gas-phase dissociative electron attachment e⁻ + PhEt → C8H9 (SMILES C[CH]c1ccccc1) + H⁻, parent molecule: ethylbenzene by ωB97M-V//ωB97X-D3(BJ) (remark: not checked against measurements) => thermodynamic threshold energy at 0 K 2.94 eV
gas-phase dissociative electron attachment e⁻ + Si(allyl)Cl3 → Si(allyl)Cl2⁻ (rearranged) + Cl by ωB97M-V//ωB97X-D3(BJ) (remark: not checked against measurements) => thermodynamic threshold energy at 0 K 2.39 eV
gas-phase dissociative ionization e⁻ + SiCpMe2 → SiCpMe⁺ + CH3 + 2 e⁻ by B2GP-PLYP-D3(BJ)//ωB97X-D3(BJ) (remark: not checked against measurements) => thermodynamic threshold energy at 0 K 9.24 eV
the gas-phase dissociative electron attachment e⁻ + Ru(EtCp)Et → Ru(EtCp) + C2H5⁻ by r2SCAN-D4//ωB97X-D3(BJ) (remark: not checked against measurements) => thermodynamic threshold energy at 0 K 3.55 eV
gas-phase dissociative ionization e⁻ + Ir(thd)(CO)2 → Ir(thd)(CO) + CO⁺ + 2 e⁻, thd: 2,2,6,6-tetramethyl-3,5-heptanedionato by ωB97M-V//ωB97X-D3(BJ) (remark: not checked against measurements) => thermodynamic threshold energy at 0 K 17.04 eV
ionizing electron–ZnF(NH2) collision in the gas phase that yields the ZnF cation, a neutral NH2 fragment and 2 free electrons by r2SCAN-D4//ωB97X-D3(BJ) (remark: not checked against measurements) => thermodynamic threshold energy at 0 K 13.01 eV
dissociative electron capture by gaseous BH2(NH2) to give BH(NH2) + H⁻ by CCSD(T)//ωB97X-D3(BJ) (remark: not checked against measurements) => thermodynamic threshold energy at 0 K 3.79 eV
the gas-phase dissociative ionization e⁻ + AsH2Ph → AsHPh + H⁺ + 2 e⁻ by PBE0-D3(BJ)//ωB97X-D3(BJ) (remark: not checked against measurements) => thermodynamic threshold energy at 0 K 16.48 eV
gas-phase dissociative ionization e⁻ + SiH3(NsBu2) → SiH3 + NsBu2⁺ (rearranged) + 2 e⁻ by ωB97M-V//ωB97X-D3(BJ) (remark: not checked against measurements) => thermodynamic threshold energy at 0 K 8.25 eV
gas-phase dissociative ionization e⁻ + ZrH(NHMe)3 → ZrH(NHMe)2 + NHMe⁺ (rearranged) + 2 e⁻ by B2GP-PLYP-D3(BJ)//ωB97X-D3(BJ) (remark: not checked against measurements) => thermodynamic threshold energy at 0 K 10.14 eV
the gas-phase ion-pair formation e⁻ + ZnMe2(NMe3) → ZnMe(NMe3)⁺ + CH3⁻ + e⁻ by B2GP-PLYP-D3(BJ)//ωB97X-D3(BJ) (remark: not checked against measurements) => thermodynamic threshold energy at 0 K 7.76 eV
NbO(OH)⁺ + O + 2e⁻ channel in electron ionization of gaseous NbO2(OH) by PBE0-D3(BJ)//ωB97X-D3(BJ) (remark: not checked against measurements) => thermodynamic threshold energy at 0 K 13.93 eV
gas-phase dissociative electron attachment e⁻ + GeCl3(SMe) → GeCl2(SMe) + Cl⁻ by PBE0-D3(BJ)//ωB97X-D3(BJ) (remark: not checked against measurements) => thermodynamic threshold energy at 0 K 0.20 eV
MnBr(CO)⁻ formation from gaseous MnBr(CO)2 by electron-induced dipolar dissociation with loss of CO⁺ by ωB97M-V//ωB97X-D3(BJ) (remark: not checked against measurements; spin-contaminated) => thermodynamic threshold energy at 0 K 13.69 eV
electron-impact ion-pair formation from gas-phase YCl2Br giving YClBr⁺ and Cl⁻ by B2GP-PLYP-D3(BJ)//ωB97X-D3(BJ) (remark: not checked against measurements) => thermodynamic threshold energy at 0 K 8.31 eV
gas-phase dissociative electron attachment e⁻ + SiMe2(NMe2)2 → SiMe2(NMe2)⁻ + NMe2 by B2GP-PLYP-D3(BJ)//ωB97X-D3(BJ) (remark: not checked against measurements) => thermodynamic threshold energy at 0 K 3.34 eV